Computed values

Task: estimate the PBEsol ΔSCF on r2SCAN+rVV10 geometries result for an N atom (in C6H18N3Si; bonded to 2 C and Si) of reacted SiH(NMe2)3 (split into C6H18N3Si (on Co) and H (on Co)) on bare (0001)-oriented cobalt surface (adsorption density 1.19 nm⁻²) (remark: not checked against measurements; other products may be lower; the hole is probably overscreened in this small cell).
Answer: core-level N 1s binding-energy shift (relative to N bonded to 2 C and Si in gaseous SiH(NMe2)3, after adding the adsorbate-free surface's work function) -0.26 eV

Task: estimate the HSE06 ΔSCF on r2SCAN+rVV10 geometries result for an N atom (bonded to 2 C and Zr; accepting an H bond from O; one of 4 alike) of intact adsorbed Zr(NEtMe)4 on hydroxylated α-Al2O3(0001), with 15.3 bridging OH per nm² (coverage 0.73 per nm²) (remark: not checked against measurements).
Answer: core-level N 1s binding-energy shift (relative to N bonded to 2 C and Zr in gaseous Zr(NEtMe)4) -0.79 eV

Task: estimate the PBEsol ΔSCF on r2SCAN geometries result for a nitrogen monovacancy (V_N) in hexagonal GaN (charge +3, atom: N with 4 Ga at 1.87 to 1.99 Å, 3.2 Å from the defect) (remark: such values missed their lab check).
Answer: core-level N 1s binding-energy shift (relative to the perfect crystal) 1.32 eV

Task: estimate the r2SCAN ΔSCF on r2SCAN+rVV10 geometries result for an N atom (bonded to 2 H and C, and to Ru of the surface; donating an H bond to O) of intact adsorbed aniline on Ru(0001), with a quarter layer of O in hcp hollows (2×2) (coverage 0.99 per nm²) (remark: not checked against measurements).
Answer: core-level N 1s binding-energy shift (relative to N bonded to 2 H and C in gaseous aniline, after adding the adsorbate-free surface's work function) -0.13 eV, initial-state part of the N 1s shift (relative to N bonded to 2 H and C in gaseous aniline, after adding the adsorbate-free surface's work function) 2.43 eV and final-state (screening) part of the N 1s shift (relative to N bonded to 2 H and C in gaseous aniline, after adding the adsorbate-free surface's work function) -2.56 eV

Q: What does HSE06 ΔSCF on r2SCAN+rVV10 geometries give for an N atom (in C6H16NSi; bonded to 2 C and Si) of reacted SiH3(NiPr2) (split into C6H16NSi (on O) and H (on Si)) on dehydrated amorphous SiO2 with strained, exposed Si sites and 1.4 free OH/nm² (adsorption density 0.69 nm⁻²) (remark: not checked against measurements; one small patch, and a learned potential made the glass; the surface is metastable, as it has a lower form; other products may be lower)?
A: The core-level N 1s binding-energy shift (relative to N bonded to 2 C and Si in gaseous SiH3(NiPr2)) is -0.09 eV.

Task: estimate the PBEsol ΔSCF on r2SCAN+rVV10 geometries result for an N atom (bonded to H and 2 C, and to W of the surface) of intact adsorbed pyrrole on bare W(110) (coverage 0.88 per nm²) (remark: not checked against measurements).
Answer: core-level N 1s binding-energy shift (relative to N bonded to H and 2 C in gaseous pyrrole, after adding the adsorbate-free surface's work function) -1.32 eV

Task: estimate the HSE06 ΔSCF on r2SCAN geometries result for a nitrogen–aluminum defect pair (N_O–Al_Hf) in monoclinic HfO2 (charge +2, on the O site with 3 Hf at 2.04 to 2.14 Å, atom: N with 2 O at 1.43 to 1.47 Å, 1 Al at 1.89 Å and 1 Hf at 2.43 Å, part of the defect) (remark: such values missed their lab check).
Answer: core-level N 1s binding-energy shift (relative to N on O's site at charge -1) 6.14 eV

Q: What does PBEsol ΔSCF on r2SCAN+rVV10 geometries give for an N atom (in C6H18N3Sn; bonded to 2 C and Sn) of reacted Sn(NMe2)4 (split into C6H18N3Sn (on Ir) and C2H6N (on Ir)) on bare (111)-oriented iridium surface (adsorption density 0.98 nm⁻²) (remark: not checked against measurements; other products may be lower; the hole is probably overscreened in this small cell; a charge-transfer final state, so the main line may lie higher)?
A: The core-level N 1s binding-energy shift (relative to N bonded to 2 C and Sn in gaseous Sn(NMe2)4, after adding the adsorbate-free surface's work function) is 0.28 eV.

Task: estimate the PBEsol ΔSCF on r2SCAN+rVV10 geometries result for an N atom (bonded to 2 C and Sn; one of 2 alike) of intact adsorbed Sn(NMe2)4 on bare (111)-oriented rhodium surface (adsorption density 1.01 nm⁻²) (remark: not checked against measurements; partly dissociated, with a bond stretched by over 18%; at best metastable, as a reacted form is lower).
Answer: core-level N 1s binding-energy shift (relative to N bonded to 2 C and Sn in gaseous Sn(NMe2)4, after adding the adsorbate-free surface's work function) -0.93 eV

Task: estimate the PBEsol ΔSCF on HSE06 geometries result for an N atom (bonded to 3 Si at 1.69 to 1.78 Å; 2.9 Å from the defect's centre; 6.5 Å into the amorphous Si3N4 from the interface) at an N vacancy (charge -1; 4.6 Å into the amorphous Si3N4 from the interface) in a stack of SiO2 over Si3N4 (remark: atoms' shifts narrowly missed their lab check; one small model of the interface).
Answer: core-level N 1s binding-energy shift (relative to the mean line inside the amorphous Si3N4 without the defect) -1.24 eV, initial-state part of the N 1s shift (relative to the mean line inside the amorphous Si3N4 without the defect) -1.25 eV and final-state (screening) part of the N 1s shift (relative to the mean line inside the amorphous Si3N4 without the defect) 0.01 eV

Task: estimate the PBEsol ΔSCF on r2SCAN+rVV10 geometries result for an N atom (in C8H24N4Ta; bonded to 2 C and Ta; N-C 1.44 to 1.45 Å, N-Ta 2.03 Å) of reacted Ta(NMe2)5 (split into C8H24N4Ta (on Si and Ti) and C2H6N (on Ti)) on bare C54-TiSi2(001) (coverage 0.64 per nm²) (remark: not checked against measurements; the thin slab distorts; the surface is metastable, as it has a lower form; other products may be lower).
Answer: core-level N 1s binding-energy shift (relative to N bonded to 2 C and Ta in gaseous Ta(NMe2)5, the mean over its unlike such atoms, after adding the adsorbate-free surface's work function) -0.94 eV

Task: estimate the HSE06 ΔSCF result for an N atom (bonded to 1 H at 1.02 Å and 2 Si at 1.74 to 1.75 Å; 2.1 Å from the defect's centre; 2.0 Å into the amorphous Si3N4 from the interface at the Ga face (0001) of GaN) at an N vacancy (charge +1; 3.7 Å into the amorphous Si3N4 from the interface at the Ga face (0001) of GaN) in a stack of Si3N4 on the polar faces of GaN (remark: atoms' shifts narrowly missed their lab check; one small model of the interface; includes a wider rearrangement of the stack).
Answer: core-level N 1s binding-energy shift (relative to the same atom without the defect) -0.61 eV

Task: estimate the RPBE ΔSCF on r2SCAN+rVV10 geometries result for an N atom (in C4H12N2Sn; bonded to 2 C and Sn) of reacted Sn(NMe2)4 (split into C4H12N2Sn (on Mo) and 2 × C2H6N (on Mo)) on bare (110)-oriented molybdenum surface (adsorption density 0.89 nm⁻²) (remark: not checked against measurements; other products may be lower; the hole is probably overscreened in this small cell; a charge-transfer final state, so the main line may lie higher).
Answer: core-level N 1s binding-energy shift (relative to N bonded to 2 C and Sn in gaseous Sn(NMe2)4, after adding the adsorbate-free surface's work function) -0.92 eV

Task: estimate the r2SCAN ΔSCF result for an N atom (bonded to 6 Ti at 2.09 to 2.13 Å; 3.0 Å from the defect's centre; 2.1 Å into the electrode from the electrode's outer plane against the amorphous HfO2) at O on N's site (4.2 Å into the electrode from the electrode's outer plane against the amorphous HfO2) in a stack of junction of amorphous HfO2 and amorphous SiO2 between TiN(001) slabs with its oxygen content raised by 1.7 atoms per square nanometer (remark: atoms' shifts narrowly missed their lab check; one small model of the interface).
Answer: core-level N 1s binding-energy shift (relative to the same atom without the defect) 0.10 eV

Task: estimate the PBEsol ΔSCF on r2SCAN+rVV10 geometries result for an N atom (in N2; bonded to N) of reacted N2O (split into N2 (on Ru) and O (on Al and Ru)) on bare RuAl(110) (coverage 1.00 per nm²) (remark: not checked against measurements; other products may be lower).
Answer: core-level N 1s binding-energy shift (relative to N bonded to N and O in gaseous N2O, after adding the adsorbate-free surface's work function) -8.98 eV

Q: What does r2SCAN ΔSCF on r2SCAN+rVV10 geometries give for an N atom (bonded to 2 C and Sn, and to Si of the surface; N-C 1.48 to 1.49 Å, N-Sn 2.33 Å, N-surface Si 1.94 Å) of intact adsorbed Sn(NMe2)4 on clean CoSi2(111) with the surface stacking sequence Si/Co/Si (adsorption density 0.91 nm⁻²) (remark: not checked against measurements; partly dissociated, with a bond stretched by over 18%; at best metastable, as a reacted form is lower)?
A: The core-level N 1s binding-energy shift (relative to N bonded to 2 C and Sn in gaseous Sn(NMe2)4, after adding the adsorbate-free surface's work function) is 1.11 eV, the initial-state part of the N 1s shift (relative to N bonded to 2 C and Sn in gaseous Sn(NMe2)4, after adding the adsorbate-free surface's work function) is 3.44 eV and the final-state (screening) part of the N 1s shift (relative to N bonded to 2 C and Sn in gaseous Sn(NMe2)4, after adding the adsorbate-free surface's work function) is -2.33 eV.

Q: What does PBEsol ΔSCF on r2SCAN geometries give for an arsenic atom occupying a nitrogen lattice site (As_N) in wurtzite AlN in P63mc, no. 186 (charge 0, atom: N with 4 Al at 1.91 to 1.92 Å, 4.9 Å from the defect) (remark: such values missed their lab check)?
A: The core-level N 1s binding-energy shift (relative to the perfect crystal) is 0.21 eV.

Task: estimate the HSE06 ΔSCF on r2SCAN+rVV10 geometries result for an N atom (in C8H26N4Zr; bonded to 2 C and Zr; one of 2 alike) of reacted Zr(NMe2)4 (turned into C8H26N4Zr (with H2 from the slab, on O)) on OH-covered 4H-SiC (0001) face (one OH per topmost silicon atom) (adsorption density 1.02 nm⁻²) (remark: not checked against measurements; an idealized termination; other products may be lower).
Answer: core-level N 1s binding-energy shift (relative to N bonded to 2 C and Zr in gaseous Zr(NMe2)4) -0.36 eV

Task: estimate the r2SCAN ΔSCF on r2SCAN+rVV10 geometries result for an N atom (in C6H18HfN3; bonded to 2 C and Hf; accepting an H bond from O; one of 3 alike) of the adsorbed product of the step O-H* + Hf(NMe2)4 → O-Hf(NMe2)3* + HNMe2 on hydroxyl-covered MgO(111) bearing 13.1 bridge-bonded OH per nm² (adsorption density 1.09 nm⁻²) (remark: not checked against measurements; the product may have lower forms).
Answer: core-level N 1s binding-energy shift (relative to N bonded to 2 C and Hf in gaseous Hf(NMe2)4) -2.66 eV, initial-state part of the N 1s shift (relative to N bonded to 2 C and Hf in gaseous Hf(NMe2)4) -1.94 eV and final-state (screening) part of the N 1s shift (relative to N bonded to 2 C and Hf in gaseous Hf(NMe2)4) -0.72 eV

Q: What does RPBE ΔSCF on r2SCAN+rVV10 geometries give for an N atom (bonded to H and 2 C, and to Si of the surface) of intact adsorbed HNEt2 on pristine (010) facet of Pnma NiSi (smallest lattice constant b) (adsorption density 0.89 nm⁻²) (remark: not checked against measurements; the thin slab distorts; the surface is metastable, as it has a lower form)?
A: The core-level N 1s binding-energy shift (relative to N bonded to H and 2 C in gaseous HNEt2, after adding the adsorbate-free surface's work function) is 0.83 eV.

Q: What does HSE06 ΔSCF give for an N atom (bonded to 2 Al at 1.90 to 1.92 Å and 2 Ga at 1.98 to 2.00 Å; 3.2 Å into the Al0.25Ga0.75N from the interface at the N face (000-1) of Al0.25Ga0.75N) in a stack of SiO2 on the polar faces of Al0.25Ga0.75N (remark: atoms' shifts narrowly missed their lab check; one small model of the interface)?
A: The core-level N 1s binding-energy shift (relative to the mean line inside the Al0.25Ga0.75N) is 0.13 eV.

Q: What does PBEsol ΔSCF on r2SCAN+rVV10 geometries give for an N atom (bonded to N and C, and to Al of the surface) of intact adsorbed benzotriazole on clean NiAl(110) (adsorption density 1.08 nm⁻²) (remark: not checked against measurements)?
A: The core-level N 1s binding-energy shift (relative to N bonded to N and C in gaseous benzotriazole, after adding the adsorbate-free surface's work function) is -0.78 eV.

Task: estimate the PBEsol ΔSCF on r2SCAN+rVV10 geometries result for an N atom (in C2H6N; bonded to 2 C, and to Si of the surface; N-C 1.46 Å, N-surface Si 1.71 Å) of reacted Sn(NMe2)4 (split into C4H12Cl2N2Sn (with Cl2 from the slab, with no bond to the surface) and 2 × C2H6N (on Si)) on Si(100)-(2×1), with one Cl on each dimer atom (coverage 0.85 per nm²) (remark: not checked against measurements; other products may be lower).
Answer: core-level N 1s binding-energy shift (relative to N bonded to 2 C and Sn in gaseous Sn(NMe2)4) -0.13 eV

Task: estimate the LAK ΔSCF on r2SCAN geometries result for an N atom (bonded to 6 Ti at 2.08 to 2.15 Å; 3.0 Å from the defect's centre; 1.1 Å into the electrode from the electrode's outer plane that the polarization points away from) at an O vacancy (1.3 Å outside the electrode's outer plane that the polarization points away from) in a stack of orthorhombic-phase Hf0.5Zr0.5O2 with TiN(111) top and bottom electrodes and 5.6 O atoms added per nm² (remark: atoms' shifts narrowly missed their lab check; one small model of the interface; the oxide has a head-to-head domain wall).
Answer: core-level N 1s binding-energy shift (relative to the same atom without the defect) -0.09 eV